{"compound": "monoclinic (P21/c) ZrO2 with Y on 12.5% of the cation sites and compensating vacancies on 3.12% of the O sites, with the dopants clustered on neighbouring sites", "system": "stress-free, Zr28Y4O62 cell", "method": "r2SCAN+rVV10", "mean Born effective charge of Y [e]": 3.90, "mean Born effective charge of Zr [e]": 5.22, "mean Born effective charge of O [e]": -2.61}